Calculated properties

BLYP predicts that Sr4AsBr5 in C2/m has a computed electronic band gap of 2.3 eV.

GGA-PBEsol gives Ag2CaGeS4 in I-42m (uniaxially strained by -1.5% along [001]) a computed electronic band gap of 0.0 eV.

RS-DDH gives SnAt2 in P6_3mc a computed electronic band gap of 1.6 eV.

M06-SX predicts that Hg2CdMgSe4 in P3m1 (P3m1 chemical order, 20% hetero-pairs) has a computed electronic band gap of 0.9 eV.

HSE12s predicts that S in P-1 has a computed electronic band gap of 3.3 eV. In the lab, S (Fddd) shows a band gap of 2.65 eV (direct).

TM predicts that PtIrNi6 in P4/mmm has a computed electronic band gap of 0.0 eV.

AK13 predicts that Zn3STe2 in P3m1 has a computed electronic band gap of 1.4 eV.

WC gives BeCdHg4Zn2Te8 in Cm (at 1 GPa) a computed electronic band gap of 0.0 eV.

PBEsol+U+SOC gives praseodymium oxysulfide in P-3m1 a computed electronic band gap of 0.0 eV.

DD-PBE0 gives SnBrI in Pnma a computed electronic band gap of 3.2 eV.

AM05 predicts that SnAu5 in R32 has a computed electronic band gap of 0.0 eV. In the lab, it shows a band gap of 0 eV (a metal, no gap).

GGA-PBEsol gives MoIn6O12 in R-3 a computed electronic band gap of 2.1 eV.

GW (G0W0@PBEsol) predicts that Sr2Pb3O8 in C2/m has a computed electronic band gap of 2.3 eV.

GGA-PBEsol gives Ba3Ge4 in Immm a computed electronic band gap of 0.0 eV.

HSE06 hybrid DFT gives Mg3HgTeSe3 in Imm2 a computed electronic band gap of 1.5 eV.

GGA-PBEsol predicts that BiGa2MnO8 in Cmmm has a computed electronic band gap of 0.0 eV.